compound, space group, case, experiment, theory, remark, result
Li2 Sb1 Se4 Y1, "P2/m, monoclinic", -, -, PBEsol, -, ε∞ (isotropic average) 10.03; directionally averaged long-wavelength refractive index 3.167
Au2 O1 S3 Y2, "Pm, monoclinic", -, -, PBEsol, -, ε∞ (isotropic average) 7.604; directionally averaged long-wavelength refractive index 2.758
Cl3 Cs1, "R-3m, rhombohedral", -, -, r2SCAN+D3(BJ)-ATM, -, ε∞ (isotropic average) 3.226; directionally averaged long-wavelength refractive index 1.796; birefringence (ne − no) 0.633
Ba1 O6 Pt1 Se1, "P312, trigonal", -, -, AM05, -, ε∞ (isotropic average) 4.640; directionally averaged long-wavelength refractive index 2.154; birefringence (ne − no) -0.445
ZnSnO3 (zinc metastannate), "C2/m, monoclinic", -, -, r2SCAN, -, ε∞ (isotropic average) 3.977; directionally averaged long-wavelength refractive index 1.994
Cd1 Ge1 Na2 S4, "I-42m, tetragonal", -, -, r2SCAN, -, ε∞ (isotropic average) 4.901; directionally averaged long-wavelength refractive index 2.214; birefringence (ne − no) 0.275
Br5 I1 In1 Na2 Sb1, "P1, triclinic", -, -, r2SCAN, -, ε∞ (isotropic average) 4.536; directionally averaged long-wavelength refractive index 2.130
Cl2 Cs2 F4 Te1, "I4/mmm, tetragonal", -, -, r2SCAN+D4, -, ε∞ (isotropic average) 2.334; directionally averaged long-wavelength refractive index 1.528; birefringence (ne − no) 0.160
Mg4Si3GeN8, P1, -, -, PBEsol, -, ε∞ (isotropic average) 4.567; directionally averaged long-wavelength refractive index 2.137
Ba1 Cl1 H1 O1, "P6_3mc, hexagonal", keeping the BaHOBr lattice, -, PBEsol+D3(BJ), -, ε∞ (isotropic average) 2.703; directionally averaged long-wavelength refractive index 1.644; birefringence (ne − no) -0.035
MgAs2, I4122, -, -, PBEsol, doubtful, "ε∞ (isotropic average) 11.92; κl,avg (300 K) 4.164 W/(m K); lattice contribution to the thermal conductivity normal to the c axis at 300 K 3.465 W/(m K); c-axis lattice thermal conductivity at 300 K 5.564 W/(m K); isotopically pure lattice thermal conductivity κ_pure at 300 K, averaged over x, y and z 4.188 W/(m K); directionally averaged long-wavelength refractive index 3.452"
CaIn2O4 (calcium indate), "Fd-3m, cubic", -, -, r2SCAN+D3(BJ)-ATM, -, ε∞ (isotropic average) 3.715; directionally averaged long-wavelength refractive index 1.927; birefringence (ne − no) 0.000
CaC2-type barium peroxide, -, -, "refractive index = 1.775 (at 589 nm, middle principal value)", PBEsol, -, ε∞ (isotropic average) 3.674; directionally averaged long-wavelength refractive index 1.917; birefringence (ne − no) 0.068
Al2 B1 Ga1 P4, "R3m, rhombohedral", -, -, PBEsol, doubtful, ε∞ (isotropic average) 9.694; directionally averaged long-wavelength refractive index 3.114
Br6 In1 Rb1 Sn1, "P312, trigonal", -, -, PBEsol, -, ε∞ (isotropic average) 3.566; directionally averaged long-wavelength refractive index 1.888
HfO2 (hafnium oxide), "Pbcn, orthorhombic", -, "HfO2 (phase not stated): electronic permittivity = 4 (refractive index squared), refractive index = 1.95 (infrared)", r2SCAN, -, ε∞ (isotropic average) 4.384; directionally averaged long-wavelength refractive index 2.094
Ag1 Li1 O4 Sr2, "P4/mmm, tetragonal", -, -, PBEsol, doubtful, ε∞ (isotropic average) 4.792; directionally averaged long-wavelength refractive index 2.189
In2 S1 Te1, "Pmn2_1, orthorhombic", "under uniaxial strain of +2% in the [001] direction, other dimensions fixed", -, r2SCAN+D4, -, ε∞ (isotropic average) 9.776; directionally averaged long-wavelength refractive index 3.127
As1 Ba3 H3 Mg3 Sb2, "R3, rhombohedral", -, -, r2SCAN, -, ε∞ (isotropic average) 7.582; directionally averaged long-wavelength refractive index 2.753; birefringence (ne − no) -0.140
Mg2Ge3O8, C2/m, -, -, r2SCAN+D3(BJ)-ATM, -, ε∞ (isotropic average) 3.284; directionally averaged long-wavelength refractive index 1.812
La2SeSHF, P-6m2, 2 + 2 superlattice, -, PBEsol, -, ε∞ (isotropic average) 7.106; directionally averaged long-wavelength refractive index 2.666; birefringence (ne − no) -0.003
As1 Ba2 P1 Zn1, "Ima2, orthorhombic", -, -, PBEsol, doubtful, ε∞ (isotropic average) 10.63; directionally averaged long-wavelength refractive index 3.260
CsRb2GaF6, P-1, -, -, PBEsol, -, ε∞ (isotropic average) 2.203; directionally averaged long-wavelength refractive index 1.484
As3 P1 Si2 Sr2, "C2, monoclinic", -, -, HLE16, -, ε∞ (isotropic average) 8.546; directionally averaged long-wavelength refractive index 2.923